{"compound": "F at the Σ3 (112)[1-10] symmetric tilt grain boundary in bcc Ta", "system": "most stable site, one solute atom per 0.80 nm²", "method": "r²SCAN", "d_min(F-Ta) at the F solute [angstrom]": 2.11, "Bader charge on the F solute atom [e]": -0.89, "V_Voronoi of the F solute [Å^3]": 11.7}